crystal	symmetry	system	observed	theory	remark	result
InGaS2	P63mc	sheet, 4 layers	-	HSE06+D3(BJ)	-	calculated bandgap energy 1.7 eV
trigonal ordered AlAs0.5P0.5(11-20) slab	#156	5.9 Å slab	-	DFT (PBE)	-	VBM depth below vacuum 5.6 eV
VO2(R)	-	(001) surface plane, 7.0 Å slab	-	WC	-	surface energy 1.6 J m⁻²
orthorhombic WTi3O8	#65	neutral O vacancy defect (site 3 of 3), 24-atom supercell, referenced to the pure elements	-	DFT-LDA	doubtful: it includes the strain energy of another functional's geometry	formation energy E_f 6.3 eV
Ge7Si	Amm2	neutral Ge vacancy (site 1 of 5), 32-atom cell, Si-rich	-	DFT (PBE)	doubtful	formation energy E_f 2.8 eV
orthorhombic RhCo(010) slab	#38	3.7 Å slab	-	DFT (PBEsol)	-	net magnetization 1.3 μ_B/atom
monoclinic HgZn3S2Te2	#8	-	-	DFT (PBEsol)	-	shear modulus (VRH average) 20.85 GPa; polycrystalline Young's modulus (Hill) 55.54 GPa; Hill-averaged Poisson ratio 0.332
6H-ZnS	P63mc	(10-10) surface, 10.9 Å film	ZnS (phase not stated): ionisation energy = 7.5 eV	HSE06@PBE	-	VBM depth below vacuum 5.9 eV